At the ωB97M-V/SMD//B3LYP-D4 with 12 explicit outer waters and a learned potential's vibrations level, the aqueous conversion of [Pb(H3SiO4)2(H2O)2] (seesaw, singlet, ligand bound by 2 O, protonated at O ×6) to [Pb(H3SiO4)2(H2O)] (trigonal pyramidal, singlet, ligand bound by 2 O, protonated at O ×6) (balanced by liquid water; ligand, in any protonation state: silicate) (remark: not checked against measurements; unsure by about 10 kJ/mol) shows a ΔG⦵ at 25 °C of 20.0 kJ mol⁻¹.

At the r2SCAN-D4/SMD//B3LYP-D4 with no outer waters level, the aqueous conversion of [WO(C3H2O4)(OH)(H2O)2] (distorted octahedral, doublet, ligand bound by 2 carboxyl O) to [WO(C3H2O4)(OH)(H2O)] (trigonal bipyramidal, doublet, ligand bound by 2 carboxyl O) (balanced by liquid water; ligand, in any protonation state: malonate) (remark: not checked against measurements) shows a ΔG⦵ at 25 °C of 17.4 kJ mol⁻¹.

According to r2SCAN-D4/SMD//B3LYP-D4 with no outer waters, the aqueous conversion of [TiO(C6H5NO2)(H2O)4]²⁺ (distorted octahedral, singlet, ligand bound by 1 carboxyl O, protonated at ring N) to [Ti(C6H5NO2)(OH)2(H2O)3]²⁺ (octahedral, singlet, ligand bound by 1 carboxyl O, protonated at ring N) (balanced by liquid water; ligand, in any protonation state: picolinate) (remark: not checked against measurements) has a ΔG⦵ at 25 °C of -8.7 kJ mol⁻¹.

According to r2SCAN-D4/SMD//B3LYP-D4 with no outer waters, the aqueous conversion of [Ce(H2PO2)(H2O)7]²⁺ (dodecahedral, doublet, ligand bound by 1 O) to [Ce(H2PO2)(H2O)8]²⁺ (capped square antiprismatic, doublet, ligand bound by 1 O) (balanced by liquid water; ligand, in any protonation state: hypophosphite) (remark: not checked against measurements; Ce's f orbital was held fixed, which can move it by several kJ/mol) has a ΔG⦵ at 25 °C of -2.9 kJ mol⁻¹.